Computed values

| formula | case | method | remark | min. d(Br–Ru), adsorbate Br to surface Ru [Å] |
|---|---|---|---|---|
| HBr adsorbed on bare Ru(10-10) | coverage 1.09 per nm², intact | vdW-DF2 | at best metastable, as a reacted form is lower in r2SCAN+rVV10 | 3.06 |